With RPBE, we obtain for O on Ge's site in diamond-cubic Ge [Fd-3m] (at the measured lattice, charge 0, C2v symmetry) a mean bond length d_O–Ge from the defect O to its 2 nearest Ge atoms (64-atom host supercell, 1×1×1 k-mesh) of 1.901 Å.